Simulation summary

Formula & Symmetry & System & Theory & Remark & Result \\
\hline
bare AlN(10-10) & - & F atom (bonded to C; F-C 1.33 Å) of intact adsorbed octafluorocyclobutane, coverage 1.08 per nm² & r²SCAN on r²SCAN+rVV10 geometries & less sure, as electrons probably drifted into a level that the hole pulls down & atoms-in-molecules (AIM) charge on F with the core vacancy present and its charge counted 0.04 e; gain in QTAIM electron population of the adsorbate due to the core hole (exaggerates the charge transfer) 0.15 \\
reaction Ni(iPr-dad)2* → Ni(CH3CH(CH2)NCHCHNCH(CH3)CH3)(iPr-dad)* + H* on Al-terminated NiAl(100) & - & iPr-dad: 1,4-diisopropyl-1,4-diazabutadiene & harmonic transition-state theory on RPBE//rev-vdW-DF2 & - & log10 of the forward rate coefficient in s⁻¹ at 200 °C 1.8; log10 of the forward rate coefficient in s⁻¹ at 300 °C 3.8; log10 of the forward rate coefficient in s⁻¹ at 400 °C 5.1; base-10 logarithm of the per-site reverse rate constant in s⁻¹ at 300 °C and unit coverages -25.6; log10 of the probability of reaction per surface impingement from the gas at 300 °C -16.7 \\
reaction ZrCp2Cl* → ZrCp2* + Cl* on Al-terminated D023-ZrAl3(110) & - & - & harmonic transition-state theory on r²SCAN+rVV10//rev-vdW-DF2 & the same calculation in rev-vdW-DF2 missed its lab check on barriers; the barrier may be far too high, as the path may not begin at the reactant's lowest pose & log10 of the forward rate coefficient in s⁻¹ at 200 °C 4.1; log10 of the forward rate coefficient in s⁻¹ at 300 °C 5.6; log10 of the forward rate coefficient in s⁻¹ at 400 °C 6.6; base-10 logarithm of the per-site reverse rate constant in s⁻¹ at 300 °C and unit coverages 5.5 \\
antipolar orthorhombic Pbca Hf0.5Zr0.5O2 with a titanium cation fraction of 12.5% & - & clamped to the polar phase's (001) plane at 0% biaxial strain, in its own lowest orientation, one quasi-random Hf14Zr14Ti4O64 cell & GGA-PBEsol & not checked against measurements & min(a_pc, b_pc, c_pc) 4.966 Å; length of the middle pseudocubic axis 4.992 Å; maximum pseudocubic lattice parameter 5.225 Å \\
gas-phase dissociative electron attachment e⁻ + Ti(tBu)(OMe)3 → Ti(OMe)3⁻ + tBu & - & - & ωB97M-V//ωB97X-D3(BJ) & not checked against measurements & E_th (thermochemical, 0 K) 1.91 eV \\
α-In2Se3-type monolayer of AlGaSe3 (Se-Al-Se-Ga-Se from the bottom) & - & the polar form is the one with its fourfold metal below, uniform polarization reversal at fixed lattice, starting with the fourfold metal below and sixfold above, s is the path length over all atoms & r²SCAN+rVV10 & not checked against measurements & change in electrostatic potential from the vacuum below to the vacuum above at s = 4.47 Å along the path 1.75 V \\
Si(100)-(2×1) with two F atoms per dimer, one at each end & - & surface Si atom (bonded to F and 3 Si, and to N of the adsorbate; 1.2 Å below the adsorbate-free surface's top heavy atom) beside intact adsorbed ZrCp(NMe2)3, coverage 0.85 per nm² & r²SCAN ΔSCF on r²SCAN+rVV10 geometries & its lab check passed, but had no case like this; at best metastable, as a reacted form is lower & Si 2p3/2 BE (vs. E_vac of the adsorbate-free surface, one-point calibration to experiment) 106.76 eV; ΔBE(Si 2p3/2) vs. the substrate peak 1.22 eV; Si 2p3/2 BE shift from the substrate line (initial-state part only) 0.98 eV; final-state component of the Si 2p3/2 CLS (referenced to the substrate line) 0.24 eV \\
aluminum & Fm-3m & Al interstitial at the 60° 1/2⟨110⟩ dislocation, Burgers vector 1/2⟨110⟩, line along ⟨110⟩, glide plane (111), one defect per 8.5 Å of line & RPBE on PBEsol geometries & the same calculation in r2SCAN missed its lab check; may not be converged with the cell's size & binding energy to the dislocation (positive = attractive) 2.20 eV \\
rhodium aluminide & Pm-3m & Fe-for-Rh substitution, rich limits set by the pure elements or spontaneous vacancies, ignoring other compounds & RPBE on r²SCAN geometries & not checked against measurements & defect formation energy of dissolved Fe, Rh-rich chemical potentials, bulk Fe reference 1.10 eV; defect formation energy of dissolved Fe, Al-rich chemical potentials, bulk Fe reference -0.48 eV \\
non-crystalline In-Ga oxide of metal composition In:Ga = 1:2 & - & nearest metal to an H on metal at an O vacancy holding one H (charge +1) & HSE06 on r²SCAN geometries & such values missed their lab check; a learned potential made the glass; some sites aren't minima in HSE06; some sites include a lasting rearrangement of the glass & average absolute value of e²qQ/h (C_Q) for ⁷¹Ga at 21 such sites occupied by gallium 23.3 MHz; smallest magnitude of the ⁷¹Ga quadrupole coupling constant C_Q over 21 sites where the metal is Ga 6.0 MHz; ⁷¹Ga nuclear quadrupole coupling constant C_Q (largest absolute value, 21 sites with Ga in that position) 47.0 MHz; 1σ dispersion of the absolute quadrupole coupling constant C_Q of gallium-71 over 21 sites occupied by gallium 10.6 MHz; mean absolute ⁷¹Ga quadrupolar coupling constant C_Q for the 13 GaO_3H_1 sites 23.1 MHz; mean absolute ⁷¹Ga quadrupolar coupling constant C_Q for the 8 GaO_4H_1 sites 23.5 MHz \\
amorphous Ga-Zn oxide (Ga:Zn = 2:1) & - & O atom (bonded to 4 Zn at 1.89 to 2.07 Å), defect-free, quenched sample 7 & LAK on r²SCAN geometries & such values missed their lab check; a learned potential made the glass & ¹⁷O QCC (C_Q) -3.44 MHz \\
tetragonal lead titanate & - & Sc-for-Pb substitution & HSE & this method missed its lab check on levels & no-phonon line energy for hole trapping by the defect in charge state 0 2.94 eV; lattice relaxation energy for hole capture by the 0 charge state 0.96 eV; mean phonon energy ħω for hole capture at q = 0 78 meV; lower bound on the HR factor for hole capture at charge 0 12.4; classical barrier for nonradiative hole capture in charge state 0 1.02 eV; free-to-bound emission peak (radiative hole capture, initial q = 0) 1.98 eV \\
β-Si3N4(0001) with 6.0 NH2 and 6.0 NH per nm² & - & reaction N-H* + Al(iBu)3 → N-Al(iBu)2* + isobutane (first ligand exchange), 1.50 nm² cell & transition-state theory on HSE06-D3(BJ)//r²SCAN+rVV10 with a ωB97M-V cluster correction & r2SCAN+rVV10 missed its lab check on barriers & base-10 log of the elementary-step rate constant, in s⁻¹, from the adsorbed initial state at 100 °C -6.3; base-10 log of the elementary-step rate constant, in s⁻¹, from the adsorbed initial state at 200 °C -2.3; base-10 log of the elementary-step rate constant, in s⁻¹, from the adsorbed initial state at 300 °C 0.3; base-10 log of the elementary-step rate constant, in s⁻¹, from the adsorbed initial state at 400 °C 2.1 \\
polar orthorhombic (Pca21) HfO2 with Gd on 6.25% of the cation sites and compensating vacancies on 1.56% of the O sites & - & (111) film at -1% biaxial strain, one quasi-random Hf30Gd2O63 cell, uniform polarization reversal with the polar and spacer layers swapping roles & HSE06 on r²SCAN+rVV10 geometries & 4f levels left out & calculated band gap (at the transition state) 5.29 eV \\
amorphous mixed oxide of indium, gallium and zinc in the atomic proportions 3:2:1 & - & O atom (bonded to 1 In, 1 Ga and 1 Zn; 3.17 Å from the defect) at an O vacancy (charge 0; the missing O was bonded to 1 In, 1 Ga and 1 Zn; nearest metals Zn at 1.5 Å, Ga at 1.7 Å, In at 2.5 Å, In at 3.1 Å and Ga at 3.4 Å) & r²SCAN & such values missed their lab check; a learned potential made the glass & ¹⁷O QCC (C_Q) 4.87 MHz; electric field gradient asymmetry parameter 0.85 \\
HF-assisted hydrolysis of the Si–O bond in the SiO2 cluster model Si(OH)2F-OSi(OH)3 in aqueous solution & - & 3 further explicit waters, etchant at 1 mol/L, associative path & LC-ωPBE-D3(BJ)/SMD//B3LYP-D4 & this method missed its lab check & Gibbs free energy of activation ΔG‡ at 25 °C for the greatest climb from the reactants or any previously reached minimum 62.0 kJ/mol; log10 of the pseudo-first-order Eyring rate constant per bond in s⁻¹ at 25 °C and 1 mol/L etchant 1.9 \\
single Co adatom on monolayer WS2 under 1.5% of biaxial tension & - & - & transition-state theory on rev-vdW-DF2 with r²SCAN+rVV10's prefactor & the same calculation in r2SCAN+rVV10 missed its lab check on barriers & adatom hop rate per path along the easy diffusion direction at 25 °C 0.023 s⁻¹; adatom hop rate per path along the easy diffusion direction at 100 °C 17 s⁻¹; adatom hop rate per path along the easy diffusion direction at 250 °C 33000 s⁻¹; adatom hop rate per path along the easy diffusion direction at 400 °C 2.1e+06 s⁻¹ \\
P at the coincidence interface of Ru(0001) with N-terminated WC-type TaN(0001) & - & most stable site, one solute atom per 1.01 nm², matched at 16:13 surface cells, rotated by 13.9°, TaN strained by 2.2% and 2.2% & r²SCAN & an idealized interface, with no sites tried inside the TaN & distance from the P solute to the nearest Ru atom 2.32 Å; distance from the P solute to the nearest N atom 2.75 Å; net Bader charge of the P solute -0.12 e; Voronoi atomic volume of segregated P 12.9 Å^3 \\
OH-terminated α-cristobalite SiO2(101) with 4.9 OH nm⁻² as single silanols & - & reaction O-AlMeCl* + H → O-AlMe* + HCl (ligand's removal by a hydrogen atom; following O-H* + AlMe2Cl → O-AlMeCl* + CH4; the grafted Al is bonded to one O and one OH of the surface), 1.63 nm² cell & transition-state theory on RPBE//r²SCAN+rVV10 & not checked against measurements & log10 of the pseudo-first-order rate constant (s⁻¹) for reaction of a free site with the gas at 1 Torr and 100 °C -7.3; log10 of the pseudo-first-order rate constant (s⁻¹) for reaction of a free site with the gas at 1 Torr and 200 °C -4.6; log10 of the pseudo-first-order rate constant (s⁻¹) for reaction of a free site with the gas at 1 Torr and 300 °C -2.9; log10 of the pseudo-first-order rate constant (s⁻¹) for reaction of a free site with the gas at 1 Torr and 400 °C -1.6 \\
surface reaction IrCl3* → IrCl2* + Cl* over IrSi(011), Si-terminated, axes b < a < c, with a preadsorbed Si density of 7.6 per nm² & - & 1.57 nm² cell & harmonic transition-state theory on RPBE//rev-vdW-DF2 & an adsorbed state may be short-lived; it may split as it lands; no saddle, as the path falls straight to the products; may be too fast, as any rise to the separated fragments isn't counted & log10 of the forward rate coefficient in s⁻¹ at 200 °C 13.0; log10 of the forward rate coefficient in s⁻¹ at 300 °C 13.1; log10 of the forward rate coefficient in s⁻¹ at 400 °C 13.1 \\
IGZO & P2/m & O vacancy, Ga and Zn ordered in rows, charge +1, spin 1/2, on the O site with 3 In and 1 Zn at a mean 2.12 Å, about Cs symmetry, nucleus: O with 1 Zn at 2.03 Å and 3 In at 2.13 to 2.19 Å, 3.94 Å from the atom with the most spin & HSE & this charge is never the stable one & ¹⁷O hyperfine coupling (A_xx + A_yy + A_zz)/3 -70.7 MHz; uniaxial hyperfine constant b of the oxygen-17 nucleus (A∥ = a + 2b) -10.1 MHz; ¹⁷O quadrupole coupling constant 1.53 MHz; asymmetry parameter η 0.15; integrated spin magnetization in the atom's Voronoi volume 0.068 electrons; l = 0 projected spin population in the atom's PAW sphere 0.008 electrons \\
one titanium atom on an unsupported, defect-free monolayer of 1H-MoSe2 & - & - & RPBE on r²SCAN+rVV10 geometries & not checked against measurements; the saddle is unconfirmed; the highest hop lies on one face, not in the crossing; assumes that the spin changes freely; a lower state that displaces an atom of the sheet isn't counted & penetration barrier through the sheet from the most stable site 0.59 eV \\
beta-silicon carbide & - & Si interstitial, 3C polytype, charge +3, spin 1/2, about C3v symmetry, nucleus: Si with 4 C at 1.81 to 2.01 Å and 1 Si at 2.40 Å, 2.4 Å from the atom with the most spin, mean of 3 alike & r²SCAN on HSE06 geometries & the cell is far too small for this state & integrated spin magnetization in the atom's Voronoi volume 0.028 electrons \\
bixbyite indium oxide & - & vacancy–Mo complex (V_{In}–Mo_{In}), charge +1, spin 1/2, on the In site with 6 O at a mean 2.18 Å and the In site with 6 O at a mean 2.19 Å, about C1 symmetry, nucleus: In with 6 O at 2.11 to 2.22 Å, 2.16 Å from the atom with the most spin & r²SCAN on HSE06 geometries & this charge is never the stable one; the isotropic part lacks core polarization & ¹¹⁵In isotropic hyperfine constant -132 MHz; anisotropic ¹¹⁵In hyperfine interaction constant b (A∥ = a + 2b) -2.14 MHz \\
amorphous In-Ga oxide (In:Ga = 3:1) & - & H that isn't a hydroxyl's at an O vacancy holding one H (charge 0; with one electron trapped on metals) & r²SCAN & not checked against measurements; a learned potential made the glass; such forms are almost never the stable ones; some sites may ionize in a larger cell & ⟨a_iso(¹H)⟩ over 6 sites 32 MHz; A_iso(¹H) (min. of 6 sites) 2.0 MHz; A_iso(¹H) (maximum of 6 sites) 92 MHz; 1σ width of the distribution of ¹H isotropic hyperfine couplings over 6 sites 32 MHz \\
beryllium interstitial in amorphous Ta40W35Si25 & - & relaxed from the largest voids, mean over sites & r²SCAN & not checked against measurements; a learned potential made the glass; the glass settled further at some sites & solution energy relative to bulk Be -0.14 eV \\
monoclinic hafnium oxide & P21/c & vacancy–Zr complex (V_{O}–Zr_{Hf}), charge +1, spin 1/2, on the O site with 3 Hf at a mean 2.08 Å, about C1 symmetry, nucleus: O with 4 Hf at 2.11 to 2.31 Å, 4.39 Å from the atom with the most spin & HSE & - & ¹⁷O principal hyperfine coupling constant (smallest in magnitude) -7.88 MHz; ¹⁷O A-tensor eigenvalue of intermediate magnitude -8.11 MHz; largest-magnitude principal value of the ¹⁷O hyperfine tensor -20.5 MHz; core contribution to the ¹⁷O Fermi contact term 2.63 MHz \\
Mg/Hf co-substituted wurtzite GaN with cation-site fractions of 16.7% Mg and 16.7% Hf & - & (0001) film at 0% biaxial strain, one quasi-random Ga32Mg8Hf8N48 cell & r²SCAN & not checked against measurements & stiffened longitudinal acoustic velocity along c 6.55 km/s \\
single Cl-for-O substitution in an amorphous oxide with cation composition In:Ga:Zn = 1:3:6 & - & at an O site originally bonded to In at 2.12 Å, Zn at 2.15 Å, In at 2.29 Å, In at 2.41 Å & HISS & a learned potential made the glass; not checked against measurements; one site in one model; includes a lasting rearrangement of the glass & Fermi level, counted upwards from the conduction band minimum, at which the ion takes two electrons and parts into a neutral O vacancy and a distant ion (charge +1) 0.63 eV \\
gas-phase protolysis Pt(CH3O)(MeCp)(CH3)2 + CH3OH → Pt(CH3O)2(MeCp)(CH3) + CH4 & - & - & transition-state theory with Eckart tunneling on r²SCAN-D4//ωB97X-D3(BJ) & the same calculation in ωB97M-V missed its lab check on rates; part of the path wasn't followed, so the barrier may be higher & log₁₀ of the rate coefficient in cm³ molecule⁻¹ s⁻¹ at 100 °C in the high-pressure limit -32.6; log₁₀ of the rate coefficient in cm³ molecule⁻¹ s⁻¹ at 200 °C in the high-pressure limit -28.8; log₁₀ of the rate coefficient in cm³ molecule⁻¹ s⁻¹ at 300 °C in the high-pressure limit -26.3; log₁₀ of the rate coefficient in cm³ molecule⁻¹ s⁻¹ at 400 °C in the high-pressure limit -24.5 \\
niobium diboride & P6/mmm & Sn hopping between interstitial positions & r²SCAN & - & magnetic moment of Sn in the lowest-energy state 0 μ_B; defect relaxation volume in the ground state 31.1 Å^3; minimum Sn-B distance in the ground state 2.10 Å; minimum Sn-Nb distance in the ground state 2.65 Å \\
clean Mo(110) single-crystal surface & - & ordered monolayer of the thiol C11H25NS (R-SH → RS* + ½ H2, R = 11-aminoundecyl), 4.09 molecules per nm², 2 per cell & rev-vdW-DF2 & this kind of calculation missed its lab check & d_SAM (top uncoated-surface atom to top adsorbate atom, excl. H) 13.0 Å \\